barium bismuth iridium oxide Ba2BiIrO6 (R-3, #148) | r2SCAN with the gap of HSE06, with independent particles | imaginary part of the film's refractive index at 365 nm 0.26 | index of refraction of the film at 365 nm 2.95
magnesium zinc selenide MgZn4Se5 (P3m1, #156) | r2SCAN+rVV10 | shear modulus of elasticity 25 GPa | elastic modulus (E) 67 GPa
SrZnOTe (Cmcm) | r²SCAN | shear modulus of elasticity 29 GPa | elastic modulus (E) 73 GPa
rock-salt magnesium sulfide (Fm-3m, #225) | r2SCAN with independent particles and HSE06's gap | νd 24.1 | spread in the absorption edge across light polarizations 0.00 eV | electronic contribution to the relative permittivity at the independent-particle level 5.05 | theoretical maximum solar cell efficiency for a film 500 nm thick 0.0 % | α at λ = 589 nm 0.00 per μm [experiment: electronic permittivity = 5.11 (rock-salt)]
Ca3Al2GeAs (Imm2), spin-orbit: if heavy | isotropic Eliashberg theory in r2SCAN | superconducting Tc within the isotropic approximation to Eliashberg theory 5.6 K
cubic perovskite strontium ferrate(IV) (Pm-3m, #221), (110) slab | r²SCAN | vacuum work function 5.8 eV
In2GeSe (I-42d, #122) | r²SCAN | incompressibility 48 GPa
Ra2CuO2Cl(10-14) surface (R-3m, #166) | r2SCAN+U+rVV10 | VBM depth below vacuum 3.6 eV